Calculated properties

m-HfO2(-111) fluorinated to 18.3 F atoms/nm², one impact of a neutral 25 eV Ar atom, incident at 55° from the normal, on a line that passes 1.85 Å from F 1.2 Å above the top and 0.91 Å from F 0.9 Å above the top, slab at 0 K, at the moment of the greatest force on the projectile by PBEsol on r²SCAN geometries (remark: not checked against measurements; one trajectory, not a mean) => E_pot relative to the resting slab plus the isolated projectile 10.64 eV
bare Cu(111), one impact of a neutral 50 eV Ar atom, incident at 55° from the normal, on a line that passes 1.26 Å from Cu at the top and 0.38 Å from Cu at the top, slab at 0 K, at the moment of the greatest force on the projectile by PBEsol on r²SCAN geometries (remark: not checked against measurements; one trajectory, not a mean) => E_pot relative to the resting slab plus the isolated projectile 12.46 eV
reconstructed β-Si3N4(0001) surface, free of adsorbates, one impact of a neutral 50 eV Ar atom, 30° from the surface normal, b = 0.99 Å from N (1.7 Å below top) and b = 1.98 Å from Si (1.9 Å below top), T_slab = 0 K, at the peak-force instant of the projectile by r2SCAN (remark: not checked against measurements; one trajectory, not a mean) => E_pot relative to the resting slab plus the isolated projectile 21.68 eV
bare Si(100)-p(2×2) surface with asymmetric dimers, one impact of a neutral 75 eV Ar atom, at normal incidence, lateral offsets 1.79 Å from Si at the top and 0.84 Å from Si 1.4 Å down from the top, surface at 0 K, at F_max on the projectile by r²SCAN+rVV10 on r²SCAN geometries (remark: not checked against measurements; one trajectory, not a mean) => E_pot relative to the resting slab plus the isolated projectile 21.18 eV
amorphous SiO2 carrying 2.1 Me3SiO and 2.1 OH per square nanometre, one impact of a neutral 50 eV Ar atom, normal incidence aimed 1.65 Å from H and 0.92 Å from O, these being 1.5 Å above and 1.2 Å below the top respectively, slab at 0 K, at F_max on the projectile by r²SCAN+rVV10 on r²SCAN geometries (remark: not checked against measurements; one trajectory, not a mean; a learned potential made the glass) => E_pot relative to the resting slab plus the isolated projectile 11.52 eV